Computed values

Task: estimate the r²SCAN result for In2O3 (space group #206) (bixbyite-type, [110] tensile loading, all other stress components relaxed).
Answer: transverse strain (perpendicular to the load and to [001], at 1% tensile strain) -0.3 %, transverse strain (perpendicular to the load and to [001], at 2.5% tensile strain) -0.8 %, transverse strain (perpendicular to the load and to [001], at 5% tensile strain) -1.5 %, transverse strain (perpendicular to the load and to [001], at 7.5% tensile strain) -2.1 %, transverse strain (perpendicular to the load and to [001], at 10% tensile strain) -2.8 % and transverse strain (perpendicular to the load and to [001], at 12.5% tensile strain) -3.4 %

Q: What does r²SCAN give for an ordered alloy with Fe on 1 of 8 Ti sites in TiN (space group Fm-3m) (neutral Ti7FeN8 cell of symmetry Fm-3m, in tension along [100], other stresses relaxed)?
A: The transverse strain (along [010], at 1% tensile strain) is -0.2 %, the transverse strain (along [010], at 2.5% tensile strain) is -0.5 %, the transverse strain (along [010], at 5% tensile strain) is -0.9 %, the transverse strain (along [010], at 7.5% tensile strain) is -1.3 %, the transverse strain (along [010], at 10% tensile strain) is -1.6 % and the transverse strain (along [010], at 12.5% tensile strain) is -1.9 %.

Q: What does r²SCAN give for an ordered alloy with In on 1 of 16 Ge sites in Ge (space group #227) (cell formula Ge15In, SG F-43m, charge 0, tensile axis [111], other σ_ij = 0)?
A: The transverse strain (along [1-10], at 15% tensile strain) is -2.0 %, the transverse strain (along [1-10], at 17.5% tensile strain) is -2.2 % and the transverse strain (along [1-10], at 20% tensile strain) is -2.6 %.

Q: What does r²SCAN give for an ordered alloy with C on 1 of 8 Al sites in AlN (space group P63mc) (wurtzite structure, neutral Al7CN8 cell of symmetry Cm, in tension along [0001], other stresses relaxed) (remark: the cell distorts with no load, and only one orientation of that was followed)?
A: The transverse strain (perpendicular to the load and to [-12-10], at 12.8% tensile strain) is -1.8 %, the transverse strain (perpendicular to the load and to [-12-10], at 13.1% tensile strain) is -1.8 %, the transverse strain (perpendicular to the load and to [-12-10], at 13.4% tensile strain) is -1.8 % and the transverse strain (perpendicular to the load and to [-12-10], at 13.8% tensile strain) is -1.7 %.

Q: What does r²SCAN give for HfN (space group Fm-3m) (in tension along [111], other stresses relaxed)?
A: The transverse strain (along [1-10], at 15% tensile strain) is -3.3 % and the transverse strain (along [1-10], at 17.5% tensile strain) is -3.6 %.

Q: What does r²SCAN give for ZrN (space group Fm-3m) (under a constant hydrostatic pressure of 4 GPa, in tension along [111], other stresses relaxed, stress and strain counted from the hydrostatic state)?
A: The transverse strain (along [1-10], at 1% tensile strain) is -0.3 %, the transverse strain (along [1-10], at 2.5% tensile strain) is -0.7 %, the transverse strain (along [1-10], at 5% tensile strain) is -1.4 %, the transverse strain (along [1-10], at 7.5% tensile strain) is -2.0 %, the transverse strain (along [1-10], at 10% tensile strain) is -2.5 % and the transverse strain (along [1-10], at 12.5% tensile strain) is -3.0 %.

Q: What does r²SCAN give for CdTe (space group #216) (compressive loading in the [100] direction, uniaxial stress state)?
A: The transverse strain (along [010], at 24% compressive strain) is 10.4 %, the transverse strain (along [010], at 26% compressive strain) is 11.2 % and the transverse strain (along [010], at 28% compressive strain) is 12.0 %.

Q: What does r²SCAN give for an ordered alloy with Be on 1 of 8 In sites in InP (space group F-43m) (neutral In7BeP8 cell of symmetry F-43m, in tension along [111], other stresses relaxed)?
A: The transverse strain (along [1-10], at 1% tensile strain) is -0.3 %, the transverse strain (along [1-10], at 2.5% tensile strain) is -0.7 %, the transverse strain (along [1-10], at 5% tensile strain) is -1.2 %, the transverse strain (along [1-10], at 7.5% tensile strain) is -1.7 %, the transverse strain (along [1-10], at 8.8% tensile strain) is -1.9 % and the transverse strain (along [1-10], at 10% tensile strain) is -2.0 %.

Q: What does r²SCAN give for RuO2 (space group #136) (rutile-type, pulled along [100] with all other stress components at zero) (remark: run without spin, though a magnetic state lies lower at the highest stress; past the first instability in r2SCAN)?
A: The transverse strain (perpendicular to the load and to [010], at 32.5% tensile strain) is -2.5 %.

Task: estimate the r²SCAN result for Al3Sc (space group Pm-3m) (L12 structure, in compression along [110], other stresses relaxed) (remark: past the first instability in r2SCAN).
Answer: transverse strain (along [001], at 30% compressive strain) 8.5 %